First-principles data

HSE06 run on indium monophosphide finished: calculated smallest direct gap = 1.089 eV; vs measured: band gap = 1.35 eV (cubic (-43m))
r²SCAN run on Na₄CuPdF₈ (No. 2) finished: lattice constant a = 3.289 Å, lattice constant b = 5.743 Å, lattice constant c = 9.310 Å, density = 3.920 g/cm³, mean distance to the nearest neighbour = 2.031 Å, shortest distance from Na to its first shell of neighbours = 2.232 Å
HSE06 run on Ga₆N₅P (No. 8) finished: calculated band gap = 0.72 eV
MACE-MPA-0 (machine-learned potential) run on FePdNiPt (P4/mmm), +1.2% biaxial strain in the (001) plane finished: volume = 13.9 Å³/atom